Calculated properties

As measured, Hg2Cl2 (calomel, I4/mmm) has a formation enthalpy of -265.4 kJ/mol (298.15 K). At the r2SCAN+rVV10 level, HgCl (Pna21) shows an E_form of -0.71 eV atom⁻¹.

According to r2SCAN+U+rVV10, CaMnF5 (C2/c) has an E_form of -3.40 eV atom⁻¹.

Experimentally, TiC (Fm-3m) has a formation enthalpy of -184.1 kJ/mol (298.15 K, oxygen bomb calorimetry). At the GGA-PBE level, B1 TiC shows an E_form of -0.83 eV atom⁻¹.

According to GGA-PBE, intermetallic TiFeCo3Al3 (R3m, no. 160) has an E_form of -0.57 eV atom⁻¹.

According to r2SCAN+rVV10, Mn3Cl8 (C2/m) has an E_form of -1.46 eV atom⁻¹.

According to r2SCAN+U+rVV10, LiMnPO4·3H2O (P31c) has an E_form of -1.67 eV atom⁻¹.

At the GGA-PBE level, KSrP (P4/nmm) shows an E_form of -0.72 eV atom⁻¹.

At the r2SCAN+rVV10 level, Tl2Hg3Se4 (thallium mercury selenide) (Pbcn, no. 60) shows an E_form of -0.32 eV atom⁻¹.